Calculated properties

beta-InSe (P6₃/mmc, hexagonal), two-dimensional (2D) nanosheet, 2 layers / PBE+D3(BJ) / energy of cleavage: 0.30 J/m²
NbWS4 (Cm) / r²SCAN+rVV10+SOC (remark: doubtful: it includes the strain energy of another functional's geometry) / formation energy: -1.12 eV per atom
SrYTiB₂O₇ (R3, rhombohedral) / SevenNet-0 (machine-learned potential) / formation energy: -2.86 eV per atom
CuPt-type InAlP₂ / PBE / unit-cell edge length a: 4.050 angstrom / unit cell dimension c: 19.89 angstrom
In (Im-3m), (110) surface, 21.5 Å film / SevenNet-0 (machine-learned potential) / specific surface energy: 0.22 J/m² [experiment: In (phase not stated): mean surface energy 0.674 J/m² (high temperature, printed temperature unit doubtful)]
Sn₂Si₄CGe₅ (P1, triclinic), neutral native tin interstitial, 24-atom cell, from the pure elements / PBE / formation energy: 2.35 eV
MgZn₅O₆ (P3m1, trigonal), neutral vacancy on the zinc sublattice (site 3 of 5), 36-atom cell, from the pure elements / PBE / formation energy: 5.36 eV
LaPd₂Sb₂ (P4/nmm, tetragonal), (100) face, 9.3 Å film / LDA / N(E) within ~0.2 eV of E_F: 0.574 states/eV per atom
corundum-type In2O3 (R-3c), Zr substituting for In, 1 in 12 / LDA / computed largest E_g near the Fermi energy: 1.133 eV / computed energy gap between occupied and unoccupied states: 0.000 eV [experiment: undoped In2O3 (corundum type, R-3c): band gap 3.0 eV (approximate)]
B11 ZrAg (P4/nmm, tetragonal), (100) face, 3.4 Å film / LDA (remark: doubtful: it includes the strain energy of another functional's geometry) / specific surface energy: 1.89 J/m²
WSSe (R3m, rhombohedral), two-dimensional (2D) nanosheet, 3 layers / LDA (remark: doubtful) / CBM depth below vacuum: 3.64 eV
Hf₂ZrTiO₈ (Cmm2, orthorhombic), (010) face, 6.8 Å film / PBE / specific surface energy: 0.59 J/m²
BiSbSe₃ (R3m, rhombohedral), two-dimensional (2D) nanosheet, 3 layers / r²SCAN+D3(BJ) (remark: doubtful) / CBM depth below vacuum: 4.91 eV
RuIn₃ (P4₂/mnm, tetragonal), (001) face, 7.4 Å film / PBE / E_vac − E_F: 4.14 eV
ilmenite-type LiNbO₃, hafnium-for-niobium substitution, 1 in 8 / PBE / total spin moment per cell: 1 μB / maximum site-projected spin moment: 0.080 μB
Mg₂Sb₂SeS₅, two-dimensional (2D) nanosheet / PBE / largest normal-mode wavenumber at the simulation cell's Brillouin-zone center: 362.2 1/cm
CdInAlO4 (R3m), (11-20) surface, 5.0 Å film / WC / CBM depth below vacuum: 4.77 eV
Sb₂Se₃ (Pnma, orthorhombic) / PBE+D3(BJ) / m_h* (harmonic average over directions): 0.420 m_e
Cd₂Zn₄S₃Te₃ (Cm, monoclinic) / r²SCAN / unit-cell edge length a: 13.85 angstrom / b: 4.183 angstrom / unit cell dimension c: 11.81 angstrom / mass density: 5.189 g/cm3 / average nearest-neighbor distance: 2.462 angstrom / conventional unit cell angle β: 115.5 °
ZnO, neutral vacancy on the zinc sublattice, 36-atom cell, Zn-rich / PET-OMat-S+D3(BJ) (machine-learned potential) / formation energy: 5.50 eV
C54 TiGe₂ (Fddd, orthorhombic), (100) face, 7.6 Å film / LDA / N(E) within ~0.2 eV of E_F: 0.795 states/eV per atom
ThOSe (P4/nmm, tetragonal), (100) face, 4.0 Å film / LDA / IP: 6.26 eV
zincospiroffite (Zn₂Te₃O₈), (001) face, 17.3 Å film / PBEsol / CBM depth below vacuum: 2.59 eV
HfPtSe₃Te, phosphorus-for-tellurium substitution (next to 1 Hf and 2 Pt) in a sheet, 16.7% P / PW91 (remark: doubtful) / E_vac − E_F: 4.94 eV
zinc-blende AlP (F4̄3m, cubic), (110) face, 11.6 Å film / PBE / IP: 5.73 eV
La₂NiZnO₆ (R3̄, rhombohedral), neutral vacancy on the zinc sublattice, 40-atom cell / PBE / total spin moment per cell: 2 μB / maximum site-projected spin moment: 0.158 μB
NbSnS₂Se₂ (P2/m, monoclinic), phosphorus-for-sulfur substitution, 1 in 8 / PBE+D3(BJ) / substitution energy: 1.61 eV
HgCdZn₂S₄ (P3m1, trigonal), gallium-for-zinc substitution (site 2 of 2), 1 in 8 / SevenNet-0+D3(BJ) (machine-learned potential) / substitution energy: 0.18 eV
Ag₃Al₄ (R3m, rhombohedral), (112̄0) face, 5.8 Å film / MACE-MPA-0 (machine-learned potential) / specific surface energy: 0.80 J/m²
SnSiO₄ (Cmmm, orthorhombic), bismuth-for-tin substitution, 1 in 8 / PBE0+D3(BJ) / computed energy gap between occupied and unoccupied states: 1.406 eV / maximum site-projected spin moment: 0.147 μB
AgAl3 (P4/mmm), Si substituting for Al (next to 4 Ag and 8 Al), under -1% of biaxial strain in the (001) plane, 4.17% Si / PBE / N(E) within ~0.4 eV of E_F: 0.312 states/eV per atom
ZnS, (101̄0) surface slab, about 13 Å thick, with Te for the outermost S / PBE / average nearest-neighbor distance: 2.370 angstrom / thickness between the outermost atoms: 12.47 angstrom / nearest-neighbor distance between a substituted site and the rest of the film: 2.517 angstrom